## tetragonal Sc$_2$ZrAl in I4/mmm
r²SCAN results
average Bader charge of Sc: 1.08 e
average Bader charge of Zr: -0.48 e
average Bader charge of Al: -1.67 e

## tetragonal Ca$_2$RhIr$_3$Sb$_4$ in P-4m2
r²SCAN results
ω$_p$: 3.67 eV
square root of the mean-square Fermi velocity: 5.20 ×10⁵ m/s
ρ·λ: 19.8 ×10⁻¹⁶ Ω m²
minimum plasma frequency: 1.64 eV
largest principal value of ω$_p$: 4.35 eV
resistivity–mean free path product along the best axis: 14.1 ×10⁻¹⁶ Ω m²

## orthorhombic Ba$_5$In$_2$P$_6$ in Pbam
r2SCAN+rVV10 results
d$_{NN}$(P–P): 2.25 Å
NN In–P separation: 2.57 Å
NN Ba–P separation: 3.21 Å

## monoclinic SrCo$_3$O$_6$ in C2/m
r2SCAN+U results
average Bader charge of Sr: 1.69 e
average Bader charge of Co: 1.55 e
average Bader charge of O: -1.06 e